Simulation summary

HfF4 (-111), reaction Hf* + 4 F* + 4 SiCl4(g) → Hf vacancy + HfCl4(g) + 4 SiFCl3(g) at a top Hf atom (originally bonded to 6 F), A = 1.78 nm² per surface cell / rev-vdW-DF2//r2SCAN+rVV10 (remark: r2SCAN+rVV10 missed its lab check on which materials etch) / overall reaction energy, normalized per atom removed: 1.27 eV
bulk CuCl (F-43m), etch reaction CuCl(s) + 2 N2H4(g) → CuCl(N2H4)2(g) / RPBE//r2SCAN+rVV10 (remark: only r2SCAN+rVV10 has a lab check's verdict) / overall reaction energy, normalized per atom removed: -0.42 eV